Calculated properties

compound & space group & system & functional & remark & result \\
\hline
Sn4P3 & R-3m & - & rev-vdW-DF2 & - & volume 23.5 Å³/atom \\
Sr2MnFeO6 & #123 & (001)-plane biaxial strain: +1.5% & LDA & doubtful & density of states within about 0.2 eV of the Fermi level 0.342 states/eV per atom; spin polarisation near the Fermi level 38.94 % \\